InB2P2Sb in P3m1
functional: PET-OMAD-S (machine-learned potential)
remark: without LO-TO splitting
top zone-centre optical mode: 713 cm-1

tetragonal Ta₆HfRu in #139
functional: SCAN+rVV10
density of states N(E) averaged over approximately E_F ± 0.2 eV: 0.932 states/eV per atom

monoclinic Hf₅TiRh₈In₂ in #10, -2.4% biaxial strain in the (100) plane
functional: r²SCAN
volume per atom: 16.6 Å³ per atom

cubic RhRu₇ in #225
functional: r2SCAN+rVV10
density of states N(E) averaged over approximately E_F ± 0.2 eV: 0.964 states/eV per atom

Ga2S2Te in I41md, +0.5% uniaxial strain along [100]
functional: HSE06
remark: doubtful: the cell may not be fully relaxed
CBM effective mass: 0.42 m₀

rhombohedral Ga₄B₃As₇ in #160, +1% biaxial strain in the (0001) plane
functional: HSE06
ε_⊥ (normal to the (0001) plane): -0.356 %

tetragonal Ca₂Cu₂ZnO₂S₂ in #139, +3% biaxial strain in the (100) plane, other dimensions held
functional: HSE06
calculated minimum direct energy gap: 2.092 eV

trigonal SnPtS₄ in #156, -1% biaxial strain in the (0001) plane
functional: PET-OMAD-S+D3(BJ) (machine-learned potential)
remark: doubtful: it relaxed to a cell whose proportions differ from the given one's by over 8%
E_strained − E_unstrained: 2.183 meV per atom
average in-plane stress (σ_xx + σ_yy)/2 (tensile > 0): -1.849 GPa

tetragonal Pb₂Mg₂SeTe₃ in #115
functional: HSE06
D_calc: 5.088 g/cm³
avg. NN distance r_NN: 2.860 Å
a-axis lattice constant: 4.654 Å
unit-cell edge length c: 13.94 Å
⟨d⟩ from the Mg site to its 4 NNs: 2.718 Å

orthorhombic FePtNi in #38
functional: AM05
density of states N(E) averaged over approximately E_F ± 0.2 eV: 0.791 states/eV per atom
spin polarisation near the Fermi level: -57.96 %
maximum local spin moment: 2.894 μB

tetragonal Fe₃Ir in #123, +3.6% biaxial strain in the (001) plane, other dimensions held
functional: PBEsol
calculated electronic band gap: 0.00 eV

rhombohedral InGaMgSe₄ in #160
functional: revTPSS
remark: doubtful: the gap is so narrow that the bands may be crossed or inverted
calculated electronic band gap: 0.14 eV

Fe4PdPtB4 in P4/m, spins alternating (001) planes
functional: r²SCAN
volume per atom: 9.9 Å³ per atom

Ti7Te in Fm-3m, at 9 GPa
functional: LDA (VWN)
density of states N(E) averaged over approximately E_F ± 0.2 eV: 1.302 states/eV per atom

orthorhombic Ir₂Ni in #63
functional: r²SCAN
elastic Debye temperature θ_D: 414.9 K

orthorhombic YAlGaN₃ in #44
functional: HSE06
calculated minimum direct energy gap: 2.643 eV